Simulation summary

compound & symmetry & method & result \\
\hline
CNTi6 & P-31c, No. 163 & r²SCAN & EFG Vzz (N) -0.20 ×10²¹ V/m²; electric field gradient asymmetry η at the nitrogen nucleus 0.00; size of the N NMR quadrupolar coupling CQ 0.100 MHz; maximum nitrogen nuclear quadrupole resonance (NQR) frequency 0.075 MHz \\
MnAu3 & Pmmn & r²SCAN & EFG Vzz (Mn) 0.76 ×10²¹ V/m²; electric field gradient asymmetry η at the manganese nucleus 0.40; size of the Mn NMR quadrupolar coupling CQ 6.08 MHz; maximum manganese nuclear quadrupole resonance (NQR) frequency 1.77 MHz \\
B2Fe3Ni & Fmm2, No. 42 & r²SCAN & EFG Vzz (Ni) 1.51 ×10²¹ V/m²; electric field gradient asymmetry η at the nickel nucleus 0.55; size of the Ni NMR quadrupolar coupling CQ 5.90 MHz; maximum nickel nuclear quadrupole resonance (NQR) frequency 3.09 MHz; EFG Vzz (B) 0.82 ×10²¹ V/m²; electric field gradient asymmetry η at the boron nucleus 0.33 \\
AgLaSi2 & Cmcm, No. 63 & r²SCAN & EFG Vzz (La) 0.56 ×10²¹ V/m²; electric field gradient asymmetry η at the lanthanum nucleus 0.31; size of the La NMR quadrupolar coupling CQ 2.81 MHz; maximum lanthanum nuclear quadrupole resonance (NQR) frequency 0.596 MHz; EFG Vzz (Ag) -3.10 ×10²¹ V/m²; electric field gradient asymmetry η at the silver nucleus 0.42 \\
Ca2In2Mg15 & R-3m, No. 166 & r²SCAN & EFG Vzz (Ca) 0.61 ×10²¹ V/m²; electric field gradient asymmetry η at the calcium nucleus 0.00; size of the Ca NMR quadrupolar coupling CQ 0.602 MHz; maximum calcium nuclear quadrupole resonance (NQR) frequency 0.129 MHz; EFG Vzz (In) -1.75 ×10²¹ V/m²; electric field gradient asymmetry η at the indium nucleus 0.00 \\
C28H34N8O4Se2 & P-1, No. 2 & r²SCAN+rVV10 & EFG Vzz (Se) -53.2 ×10²¹ V/m²; electric field gradient asymmetry η at the selenium nucleus 0.57 \\
CuO2Sm & R-3m, No. 166 & r²SCAN & EFG Vzz (Cu) -9.18 ×10²¹ V/m²; electric field gradient asymmetry η at the copper nucleus 0.00; size of the Cu NMR quadrupolar coupling CQ 48.8 MHz; maximum copper nuclear quadrupole resonance (NQR) frequency 24.4 MHz; EFG Vzz (O) 4.82 ×10²¹ V/m²; electric field gradient asymmetry η at the oxygen nucleus 0.00 \\
Hf4NiRh & I422, No. 97 & r²SCAN & EFG Vzz (Hf) 17.2 ×10²¹ V/m²; electric field gradient asymmetry η at the hafnium nucleus 0.95; size of the Hf NMR quadrupolar coupling CQ 1405 MHz; maximum hafnium nuclear quadrupole resonance (NQR) frequency 272 MHz; EFG Vzz (Rh) -6.12 ×10²¹ V/m²; electric field gradient asymmetry η at the rhodium nucleus 0.00 \\
CeInKSe3 & P21/m, No. 11 & r²SCAN+rVV10 & EFG Vzz (K) -1.52 ×10²¹ V/m²; electric field gradient asymmetry η at the potassium nucleus 0.90; size of the K NMR quadrupolar coupling CQ 2.22 MHz; maximum potassium nuclear quadrupole resonance (NQR) frequency 1.25 MHz; EFG Vzz (In) -6.00 ×10²¹ V/m²; electric field gradient asymmetry η at the indium nucleus 0.80 \\
CuNiRhO4 & Imma & r²SCAN+U & EFG Vzz (Cu) -15.7 ×10²¹ V/m²; electric field gradient asymmetry η at the copper nucleus 0.05; size of the Cu NMR quadrupolar coupling CQ 83.5 MHz; maximum copper nuclear quadrupole resonance (NQR) frequency 41.8 MHz; EFG Vzz (Ni) 0.84 ×10²¹ V/m²; electric field gradient asymmetry η at the nickel nucleus 0.34 \\
Ti3AuC & Pm-3m & r²SCAN & EFG Vzz (Ti) -11.9 ×10²¹ V/m²; electric field gradient asymmetry η at the titanium nucleus 0.00; size of the Ti NMR quadrupolar coupling CQ 71.2 MHz; maximum titanium nuclear quadrupole resonance (NQR) frequency 15.3 MHz; EFG Vzz (Au) 0.00 ×10²¹ V/m²; EFG Vzz (C) 0.00 ×10²¹ V/m² \\
Br2FMnRb & P4/mmm, No. 123 & r²SCAN+U+rVV10 & EFG Vzz (Rb) 1.52 ×10²¹ V/m²; electric field gradient asymmetry η at the rubidium nucleus 0.00; size of the Rb NMR quadrupolar coupling CQ 4.90 MHz; maximum rubidium nuclear quadrupole resonance (NQR) frequency 2.45 MHz; EFG Vzz (Mn) -7.02 ×10²¹ V/m²; electric field gradient asymmetry η at the manganese nucleus 0.00 \\
TlBa3IrO6 & R-3c & r²SCAN & EFG Vzz (Tl) -21.0 ×10²¹ V/m²; electric field gradient asymmetry η at the thallium nucleus 0.00; EFG Vzz (Ba) 10.1 ×10²¹ V/m²; electric field gradient asymmetry η at the barium nucleus 0.73; size of the Ba NMR quadrupolar coupling CQ 57.6 MHz; maximum barium nuclear quadrupole resonance (NQR) frequency 31.3 MHz \\
Au2LaSi & Cmcm, No. 63 & r²SCAN & EFG Vzz (La) 9.41 ×10²¹ V/m²; electric field gradient asymmetry η at the lanthanum nucleus 0.69; size of the La NMR quadrupolar coupling CQ 46.9 MHz; maximum lanthanum nuclear quadrupole resonance (NQR) frequency 9.53 MHz; EFG Vzz (Si) -2.89 ×10²¹ V/m²; electric field gradient asymmetry η at the silicon nucleus 0.50 \\
CrNi15Zn4 & P4/mmm & r²SCAN & EFG Vzz (Cr) 0.43 ×10²¹ V/m²; electric field gradient asymmetry η at the chromium nucleus 0.00; size of the Cr NMR quadrupolar coupling CQ 1.57 MHz; maximum chromium nuclear quadrupole resonance (NQR) frequency 0.783 MHz \\
TiV4Mn5 & P4/mmm & r²SCAN & EFG Vzz (Ti) -0.39 ×10²¹ V/m²; electric field gradient asymmetry η at the titanium nucleus 0.00; size of the Ti NMR quadrupolar coupling CQ 2.33 MHz; maximum titanium nuclear quadrupole resonance (NQR) frequency 0.498 MHz \\